Computed values

Formula  System  Functional  Remark  Result
substitutional N on an O site with added F near the amorphous SiO<sub>2</sub>/amorphous InGaZnO<sub>4</sub> interface  1.3 Å into the a-InGaZnO<sub>4</sub> from interface 1  HSE06  one site in one model; a metastable level; includes a wider rearrangement of the stack; an unsure charge correction; its depth differs with its charge; this method missed its lab check  ε(+3/+2) − E<sub>VBM</sub>, a-InGaZnO<sub>4</sub> 1.62 eV
substitutional C on an O site near the amorphous Al<sub>2</sub>O<sub>3</sub>/amorphous InGaZnO<sub>4</sub> interface  6.9 Å into the a-InGaZnO<sub>4</sub> from interface 1  TASK  one site in one model; one charge is only metastable; includes a wider rearrangement of the stack; an unsure charge correction; the same calculation in HSE06 missed its lab check  ε(+6/+5) − E<sub>VBM</sub>, a-InGaZnO<sub>4</sub> 3.80 eV
substitutional C on an O site with added H near the amorphous HfO<sub>2</sub>/amorphous InGaZnO<sub>4</sub> interface  1.0 Å into the a-InGaZnO<sub>4</sub> from interface 2  HSE06  one site in one model; the glass itself may hold the carrier; the passivant doesn't stay bonded at the defect; includes a wider rearrangement of the stack; an unsure charge correction; this method missed its lab check  ε(+7/+5) − E<sub>VBM</sub>, a-InGaZnO<sub>4</sub> 2.32 eV